{"compound": "Ge dangling bond (backed by two Ge and one Si) with added OH near the interface of SiO2 on relaxed Si0.25Ge0.75(001)", "system": "at a depth of 0.5 Å in the Si0.25Ge0.75 from interface 2", "method": "HISS", "remark": "one site in one model; the site was built around H, so may be tight; a lower structure may be missing; not checked against measurements", "OH binding energy (positive = bound) vs. the free radical, charge state 0 before and after [eV]": 3.75, "E_bind (> 0 for bound) with respect to free OH•, E_F at VBM(Si0.25Ge0.75) [eV]": 3.75, "OH-radical binding energy, positive if bound, Fermi level at the gap center of Si0.25Ge0.75 [eV]": 3.75, "E_b (positive = bound) vs. free OH radical, E_F = E_CBM of Si0.25Ge0.75 [eV]": 3.27}
{"compound": "the reaction Rh(acac)(cod)* → Rh(cyclo[CH2CH2CHCHCH2CHCHCH])(acac)* + H* on Rh(211) precovered with 4.5 Si per nm²", "system": "1.78 nm² cell, acac: acetylacetonate, cod: 1,5-cyclooctadiene", "method": "rev-vdW-DF2", "C-H bond length in the transition state (breaking bond) [Å]": 1.36, "transition-state imaginary-mode wavenumber with immobile slab atoms, sign dropped [1/cm]": 378, "net QTAIM charge on the adsorbate in the transition state [e]": -1.17, "zero-point energy contribution to the forward activation barrier [eV]": -0.23}
{"compound": "Mg-substituted polar orthorhombic Hf0.5Zr0.5O2 with Mg on 6.25% of cation sites and 3.12% of the O sites vacant to compensate it", "system": "(111) film, -2% biaxial strain, Hf15Zr15Mg2O62 SQS cell, homogeneous polarization switching via Pbcm with O crossing the cation planes", "method": "r2SCAN+rVV10", "V‡ per cation site [Å3]": 32.36, "calculated bandgap energy (at the transition state) [eV]": 3.91}
{"compound": "the gas-phase dissociative ionization e⁻ + YPhCl2 → YCl2⁺ + Ph + 2 e⁻", "method": "PBE0-D3(BJ)//ωB97X-D3(BJ)", "remark": "not checked against measurements", "E_th (thermochemical, 0 K) [eV]": 9.90}
{"compound": "amorphous gallium zinc oxide with an atomic Ga:Zn ratio of 1:1", "system": "metal atom (of those within 4 Å) whose 1s level changes most at interstitial H (charge +1)", "method": "LAK ΔSCF on r2SCAN geometries", "remark": "not checked against measurements; a learned potential made the glass; without the cell's charged background, about 0.2 eV higher per unit of positive charge; some sites include a lasting rearrangement of the glass", "average Ga 2p binding energy shift for 18 sites occupied by Ga, with respect to the Ga average in the defect-free film [eV]": 0.33, "minimum Ga 2p core-level binding-energy shift over 18 Ga sites (relative to the Ga mean in the defect-free film) [eV]": -0.39, "Ga 2p core-level binding energy shift relative to the Ga average in the defect-free film (maximum over 18 sites where the atom is Ga) [eV]": 0.80, "Ga 2p core-level shift (CLS) averaged over the 14 sites with 4 O as bonded neighbours and referenced to the mean Ga binding energy in the defect-free film [eV]": 0.28, "Ga 2p core-level shift (CLS) averaged over the 4 sites with 5 O as bonded neighbours and referenced to the mean Ga binding energy in the defect-free film [eV]": 0.49, "average Zn 2p binding energy shift for 14 sites occupied by Zn, with respect to the Zn average in the defect-free film [eV]": 0.37}
{"compound": "an O vacancy near the interface of monoclinic ZrO2(001) on amorphous SiO2", "system": "5.9 Å into the monoclinic ZrO2 from interface 2, at a site bonded to 3 Zr", "method": "hybrid DFT (HSE06)", "remark": "one site in one model; shallow levels aren't counted", "thermodynamically stable charge state at E_F = E_VBM of monoclinic ZrO2 [e]": 2, "most stable charge state with the Fermi level at the conduction-band minimum of monoclinic ZrO2 [e]": -2}
{"compound": "[Ce(C2O4)2(H2O)5](aq)", "system": "capped square antiprismatic, singlet, ligand bound by 4 carboxyl O; ligand, in any protonation state: oxalate", "method": "ωB97M-V/SMD//B3LYP-D4 with 12 explicit outer waters", "sum of IAO charges on the outer-shell water molecules [e]": 0.27}
{"compound": "clean (001)-oriented monoclinic HfO2 surface", "system": "Al atom (bonded to 2 C and Cl, and to O of the surface) of intact adsorbed AlMe2Cl, surface coverage 0.95 nm⁻²", "method": "PBEsol ΔSCF on r2SCAN+rVV10 geometries", "remark": "not checked against measurements; the surface is metastable, as it has a lower form; a bond of the surface opens", "Al 2p3/2 binding energy shift relative to Al bonded to 2 C and Cl in gas-phase AlMe2Cl [eV]": -1.85}
{"compound": "beta-Si3N4 (0001) (clean surface)", "system": "surface Si atom (bonded to 4 N; 0.3 Å below the adsorbate-free surface's top heavy atom) beside reacted MoF6 (split into F3Mo (on N) and 3 × F (on Si)), surface coverage 0.67 nm⁻²", "method": "PBEsol ΔSCF on r2SCAN+rVV10 geometries", "remark": "its lab check passed, but had no case like this; the surface is metastable, as it has a lower form; other products may be lower", "Si 2p3/2 binding energy (referenced to the vacuum level of the adsorbate-free surface, calibrated to one measured line) [eV]": 107.29, "Si 2p3/2 core-level shift with respect to the substrate line [eV]": 0.57}
{"compound": "an O vacancy with added H near the interface of orthorhombic Hf0.5Zr0.5O2(100) on amorphous SiO2", "system": "1.9 Å into the amorphous SiO2 from interface 1", "method": "HISS", "remark": "one site in one model; a metastable level in HSE06; the same calculation in HSE06 missed its lab check", "E_t − E_V (0/-1, o-Hf0.5Zr0.5O2) [eV]": 3.18}
{"compound": "GaAs", "system": "(V_As + H_i) complex, total magnetic moment 0 μB for q = +2 and 1 μB for q = +1, metastable configuration at q = +1", "method": "HISS", "remark": "one charge is never the lowest (negative U); such barriers missed their lab check, and real ones can be far lower", "E_b,p (classical, CC diagram, q = +1 before capture) [eV]": 0.09, "ΔE_b for h⁺ capture (Marcus), initial charge state +1 [eV]": 0.12}
{"compound": "perovskite SrTiO3:Ca,Hf (6 Ca_Sr + 6 Hf_Ti per 8 f.u.)", "system": "SG P1, 1 SQS cell, unstressed", "method": "r2SCAN+rVV10", "remark": "not checked against measurements", "effective coordination number of Ca": 6.9, "largest deviation of Ca from its ideal lattice site [Å]": 0.32, "average distance from Hf to its bonded neighbors [Å]": 2.072, "shortest Hf bond length [Å]": 2.041, "effective coordination number of Hf": 6, "largest deviation of Hf from its ideal lattice site [Å]": 0.05}